DFT results

hybrid DFT (HSE06) predicts that an In vacancy with added H near the interface of amorphous HfO2 on amorphous In3GaZn2O8 (3.2 Å into the amorphous In3GaZn2O8 from interface 1) (remark: one site in one model; not checked against measurements) has a H binding energy relative to interstitial H 6.3 Å into a-In3GaZn2O8, positive if bound, EF at midgap of a-In3GaZn2O8 of 0.64 eV and a binding energy of H relative to interstitial H at 6.3 Å into the amorphous In3GaZn2O8, positive for bound, EF at the a-In3GaZn2O8 CBM of 1.32 eV.